DFT results

La2Pd3CuAs4 (space group P-4m2) / r²SCAN / occupation n_3d per Cu atom: 9.7 / normalized first moment of the occupied Cu 3d projected density of states about E_F: -3.17 eV / occupation n_4s per As atom: 1.6 / normalized first moment of the occupied As 4s projected density of states about E_F: -11.55 eV / occupation n_4p per As atom: 3.6 / normalized first moment of the occupied As 4p projected density of states about E_F: -3.86 eV
rhombohedral Bi2Sn3Te6 (space group #166) / r2SCAN+rVV10 / occupation n_6s per Bi atom: 2.0 / centroid of the occupied Bi 6s PDOS (E_VBM = 0): -11.30 eV / occupation n_6p per Bi atom: 2.6 / occupation n_5s per Sn atom: 1.9 / centroid of the occupied Sn 5s PDOS (E_VBM = 0): -6.32 eV / occupation n_5p per Sn atom: 2.0
rhombohedral Fe3Se8 (space group #148) / r²SCAN / occupation n_3d per Fe atom: 6.4 / normalized first moment of the occupied Fe 3d projected density of states about E_F: -3.36 eV / occupation n_4p per Se atom: 4.4 / normalized first moment of the occupied Se 4p projected density of states about E_F: -3.54 eV
monoclinic Cs5H3Br2 (space group #12) / r2SCAN+rVV10 / occupation n_5p per Cs atom: 6.0 / centroid of the occupied Cs 5p PDOS (E_VBM = 0): -8.34 eV / occupation n_1s per H atom: 1.6 / centroid of the occupied H 1s PDOS (E_VBM = 0): -0.38 eV / occupation n_4p per Br atom: 5.8 / centroid of the occupied Br 4p PDOS (E_VBM = 0): -2.54 eV
tetragonal Ba2YMoO6 (space group #139) / r2SCAN+U / occupation n_5p per Ba atom: 5.9 / centroid of the occupied Ba 5p PDOS (E_VBM = 0): -12.49 eV / occupation n_4d per Y atom: 1.3 / centroid of the occupied Y 4d PDOS (E_VBM = 0): -3.96 eV / occupation n_4d per Mo atom: 3.4 / centroid of the occupied Mo 4d PDOS (E_VBM = 0): -4.95 eV
tetragonal CeYCu2O2Te2 (space group #99) / r²SCAN / occupation n_3d per Cu atom: 9.8 / centroid of the occupied Cu 3d PDOS (E_VBM = 0): -3.01 eV / occupation n_2p per O atom: 4.8 / centroid of the occupied O 2p PDOS (E_VBM = 0): -4.97 eV / occupation n_5s per Te atom: 1.7 / centroid of the occupied Te 5s PDOS (E_VBM = 0): -12.38 eV
monoclinic Au7GaAl2 (space group #15) / r²SCAN / occupation n_3p per Al atom: 2.4 / normalized first moment of the occupied Al 3p projected density of states about E_F: -4.66 eV
tetragonal ZnMnGa4S8 (space group #81) / r²SCAN / occupation n_4p per Ga atom: 1.7 / occupation n_3p per S atom: 4.7 / centroid of the occupied S 3p PDOS (E_VBM = 0): -2.51 eV
rhombohedral Ta6Al7 (space group #166) / r²SCAN / occupation n_5d per Ta atom: 4.1 / normalized first moment of the occupied Ta 5d projected density of states about E_F: -2.31 eV / occupation n_3p per Al atom: 2.3 / normalized first moment of the occupied Al 3p projected density of states about E_F: -4.32 eV
monoclinic Ba2In3Sn2 (space group #12) / r²SCAN / occupation n_5p per Ba atom: 6.0 / normalized first moment of the occupied Ba 5p projected density of states about E_F: -13.98 eV / occupation n_5s per In atom: 1.3 / normalized first moment of the occupied In 5s projected density of states about E_F: -5.17 eV / occupation n_5p per In atom: 2.2 / normalized first moment of the occupied In 5p projected density of states about E_F: -2.64 eV
NiPtCu (space group P4/nmm) / r²SCAN / occupation n_3d per Ni atom: 8.8 / normalized first moment of the occupied Ni 3d projected density of states about E_F: -2.07 eV / occupation n_5d per Pt atom: 9.1 / normalized first moment of the occupied Pt 5d projected density of states about E_F: -3.44 eV / occupation n_3d per Cu atom: 9.8 / normalized first moment of the occupied Cu 3d projected density of states about E_F: -2.65 eV
trigonal CdRhIO6 (space group #163) / r²SCAN / occupation n_2p per O atom: 4.9 / centroid of the occupied O 2p PDOS (E_VBM = 0): -3.91 eV
tetragonal Nb2Ni2In (space group #136) / r²SCAN / occupation n_5p per In atom: 2.4 / normalized first moment of the occupied In 5p projected density of states about E_F: -3.40 eV
beta-Tl2TeO3 / r2SCAN+rVV10 / occupation n_6s per Tl atom: 1.7 / centroid of the occupied Tl 6s PDOS (E_VBM = 0): -3.24 eV / occupation n_6p per Tl atom: 0.8 / centroid of the occupied Tl 6p PDOS (E_VBM = 0): -2.99 eV / occupation n_5s per Te atom: 1.3 / centroid of the occupied Te 5s PDOS (E_VBM = 0): -8.55 eV
monoclinic Sr(VO)2(PO4)2·4H2O (space group #9) / r2SCAN+U / occupation n_2p per O atom: 5.0 / centroid of the occupied O 2p PDOS (E_VBM = 0): -4.51 eV
Sc4Mg2Zr (space group Cmmm) / r²SCAN / occupation n_3d per Sc atom: 1.9 / normalized first moment of the occupied Sc 3d projected density of states about E_F: -0.93 eV / occupation n_4d per Zr atom: 3.3 / normalized first moment of the occupied Zr 4d projected density of states about E_F: -1.11 eV
tetragonal SrPd2AsP (space group #107) / r²SCAN / occupation n_4d per Pd atom: 9.3 / normalized first moment of the occupied Pd 4d projected density of states about E_F: -3.30 eV / occupation n_4s per As atom: 1.7 / normalized first moment of the occupied As 4s projected density of states about E_F: -11.49 eV / occupation n_4p per As atom: 3.8 / normalized first moment of the occupied As 4p projected density of states about E_F: -3.81 eV
triclinic AgAuBr3 (space group #2) / r2SCAN+rVV10 / occupation n_4d per Ag atom: 9.9 / normalized first moment of the occupied Ag 4d projected density of states about E_F: -3.10 eV / occupation n_5d per Au atom: 9.5 / normalized first moment of the occupied Au 5d projected density of states about E_F: -3.68 eV / occupation n_4p per Br atom: 5.4 / normalized first moment of the occupied Br 4p projected density of states about E_F: -3.23 eV
monoclinic NiCo5Te12 (space group #12) / r2SCAN+rVV10 / occupation n_5p per Te atom: 4.2 / normalized first moment of the occupied Te 5p projected density of states about E_F: -3.29 eV
monoclinic EuUBr6 (space group #15) / r2SCAN+rVV10 / occupation n_4p per Br atom: 5.3 / normalized first moment of the occupied Br 4p projected density of states about E_F: -3.30 eV
tetragonal Ca2ZnAl (space group #123) / r²SCAN / occupation n_3d per Zn atom: 10 / normalized first moment of the occupied Zn 3d projected density of states about E_F: -7.16 eV / occupation n_3p per Al atom: 2.9 / normalized first moment of the occupied Al 3p projected density of states about E_F: -1.36 eV
NbMnP (space group P-62m) / r²SCAN / occupation n_4d per Nb atom: 4.5 / normalized first moment of the occupied Nb 4d projected density of states about E_F: -3.26 eV / occupation n_3d per Mn atom: 5.8 / normalized first moment of the occupied Mn 3d projected density of states about E_F: -2.69 eV / occupation n_3p per P atom: 3.7 / normalized first moment of the occupied P 3p projected density of states about E_F: -5.51 eV
monoclinic BiVO4 (space group #5) / r²SCAN / occupation n_6s per Bi atom: 1.7 / centroid of the occupied Bi 6s PDOS (E_VBM = 0): -7.51 eV / occupation n_6p per Bi atom: 1.2 / centroid of the occupied Bi 6p PDOS (E_VBM = 0): -3.26 eV / occupation n_3d per V atom: 2.9 / centroid of the occupied V 3d PDOS (E_VBM = 0): -2.94 eV
VMn6Al5 (space group Immm) / r²SCAN / occupation n_3d per V atom: 3.9 / normalized first moment of the occupied V 3d projected density of states about E_F: -2.31 eV / occupation n_3d per Mn atom: 5.8 / normalized first moment of the occupied Mn 3d projected density of states about E_F: -2.93 eV / occupation n_3p per Al atom: 2.6 / normalized first moment of the occupied Al 3p projected density of states about E_F: -3.86 eV
orthorhombic Y6Ni2Pt (space group #71) / r²SCAN / occupation n_4d per Y atom: 2.1 / normalized first moment of the occupied Y 4d projected density of states about E_F: -1.64 eV / occupation n_3d per Ni atom: 8.9 / normalized first moment of the occupied Ni 3d projected density of states about E_F: -2.04 eV / occupation n_5d per Pt atom: 8.9 / normalized first moment of the occupied Pt 5d projected density of states about E_F: -3.47 eV
orthorhombic La2Pt3Sn5 (space group #36) / r²SCAN / occupation n_5d per La atom: 2.3 / normalized first moment of the occupied La 5d projected density of states about E_F: -3.23 eV / occupation n_4f per La atom: 0.2 / normalized first moment of the occupied La 4f projected density of states about E_F: -2.21 eV / occupation n_5d per Pt atom: 9.0 / normalized first moment of the occupied Pt 5d projected density of states about E_F: -4.03 eV
rhombohedral ZnTeF6 (space group #148) / r²SCAN / occupation n_3d per Zn atom: 9.9 / centroid of the occupied Zn 3d PDOS (E_VBM = 0): -4.24 eV / occupation n_5s per Te atom: 1.8 / centroid of the occupied Te 5s PDOS (E_VBM = 0): -8.14 eV / occupation n_5p per Te atom: 1.3 / centroid of the occupied Te 5p PDOS (E_VBM = 0): -6.38 eV
rhombohedral La2NSe (space group #166) / r²SCAN / occupation n_5d per La atom: 1.7 / normalized first moment of the occupied La 5d projected density of states about E_F: -2.72 eV / occupation n_4f per La atom: 0.2 / normalized first moment of the occupied La 4f projected density of states about E_F: -2.51 eV / occupation n_2p per N atom: 4.0 / normalized first moment of the occupied N 2p projected density of states about E_F: -2.75 eV
monoclinic La2CrN3 (space group #15) / r²SCAN / occupation n_2p per N atom: 4.0 / normalized first moment of the occupied N 2p projected density of states about E_F: -3.73 eV
C8H18N2O12Se2V2 (space group P-1) / r2SCAN+U+rVV10 / occupation n_2p per N atom: 2.7 / centroid of the occupied N 2p PDOS (E_VBM = 0): -7.28 eV / occupation n_1s per H atom: 0.6 / centroid of the occupied H 1s PDOS (E_VBM = 0): -6.02 eV / occupation n_3d per V atom: 3.0 / centroid of the occupied V 3d PDOS (E_VBM = 0): -3.04 eV
tetragonal TiPd5Zn4 (space group #123) / r²SCAN / occupation n_3d per Ti atom: 2.8 / normalized first moment of the occupied Ti 3d projected density of states about E_F: -1.87 eV / occupation n_4d per Pd atom: 9.5 / normalized first moment of the occupied Pd 4d projected density of states about E_F: -3.46 eV / occupation n_3d per Zn atom: 10 / normalized first moment of the occupied Zn 3d projected density of states about E_F: -7.51 eV
orthorhombic NdNiIn4 (space group #63) / r²SCAN / occupation n_5p per In atom: 2.1 / normalized first moment of the occupied In 5p projected density of states about E_F: -3.28 eV